{"formula": "Ba2PaBi3", "sg": "Fddd", "xc": "r2SCAN", "enthalpy of formation [eV/atom]": -0.89}